compound, system, method, remark, calculated mean energy of the majority-spin Nb d level in the gap (above the valence band edge) [eV], calculated bottom of the majority-spin Nb d level in the gap (above the valence band edge) [eV], calculated top of the majority-spin Nb d level in the gap (above the valence band edge) [eV], filling of the majority-spin Nb d level in the gap [%], share on Nb of the majority-spin Nb d level in the gap [%]
niobium-doped β-Ga2O3 (C2/m) at a doping level of 9.5×10²⁰ cm⁻³ (2.5% of the gallium sites), "ordered array of neutral impurities, 6 nearest-neighbor O, pure host's r2SCAN lattice, local symmetry Cs, spin-orbit coupling neglected", LAK on r2SCAN geometries, "not checked against measurements; dopant states pin the Fermi level, so the carrier count is an estimate", 3.07, 3.06, 3.07, 100, 80
β-Ga2O3 (C2/m) with Nb on 4.17% of the Ga sites (1.6×10²¹ cm⁻³), "periodic array of neutral dopants, site beside 6 O, at the undoped r2SCAN lattice, site symmetry m, no spin-orbit coupling", HSE06 on r2SCAN geometries, "not checked against measurements; dopant states pin the Fermi level, so the carrier count is an estimate", 4.03, 3.99, 4.07, 100, 82